First-principles data

Formula & System & Method & Remark & Result \\
\hline
amorphous SiN:H containing 20 at.% hydrogen (modeled as Si₄₄N₆₂H₂₆) & reaction Si-H + NH3 → Si-NH2 + H2 of one molecule with one Si-H bond, at one 1.48 Å bond picked as typical, with the attacked Si bonded to H at 1.48, N at 1.71, N at 1.75 and N at 1.75 Å, and the leaving H to 1 Si, with the molecule beside it, before it reacts & r2SCAN+rVV10 & the glass is a bond-switching model & separation between the Si under attack and the departing H 1.48 Å; Si(attacked)–N(molecule) distance 3.52 Å; internuclear distance r from the transferred H to the N of the attacking molecule 1.02 Å; distance between the leaving H and the transferred H 2.70 Å \\
amorphous hydrogenated silicon carbonitride (a-SiCN:H) containing 39 at.% hydrogen (Si₃₆N₂₂C₂₈H₅₄ model) & reaction Si-H + H2S → Si-SH + H2 of one molecule with one Si-H bond, at one 1.5 Å bond picked as typical, with the attacked Si bonded to 1 H, 1 N and 2 C, and the leaving H to 1 Si, with the molecule beside it, before it reacts & r2SCAN+rVV10 & the glass is a bond-switching model & separation between the Si under attack and the departing H 1.50 Å; Si(attacked)–S(molecule) distance 4.67 Å; internuclear distance r from the transferred H to the S of the attacking molecule 1.35 Å; distance between the leaving H and the transferred H 2.69 Å \\
amorphous hydrogenated silicon-rich nitride (SiN:H) with 13 atomic percent hydrogen (simulation cell Si₅₂N₅₆H₁₆) & reaction Si-H + H2O → Si-OH + H2 of one molecule with one Si-H bond, at one 1.48 Å bond picked as typical, with the attacked Si bonded to 1 H and 3 N, and the leaving H to 1 Si, with the molecule beside it, before it reacts & r2SCAN+rVV10 & the glass is a bond-switching model & separation between the Si under attack and the departing H 1.47 Å; Si(attacked)–O(molecule) distance 3.81 Å; internuclear distance r from the transferred H to the O of the attacking molecule 0.97 Å; distance between the leaving H and the transferred H 2.62 Å \\
amorphous Si₄₀C₄₄H₆₀ (SiC:H, [H] = 42 at.%) & reaction Si-H + HF → Si-F + H2 of one molecule with one Si-H bond, at one 1.48 Å bond picked as typical, with the attacked Si bonded to 1 H and 3 C, and the leaving H to 1 Si, with the molecule beside it, before it reacts & r2SCAN+rVV10 & the glass is a bond-switching model & separation between the Si under attack and the departing H 1.48 Å; Si(attacked)–F(molecule) distance 5.94 Å; internuclear distance r from the transferred H to the F of the attacking molecule 0.95 Å; distance between the leaving H and the transferred H 3.79 Å \\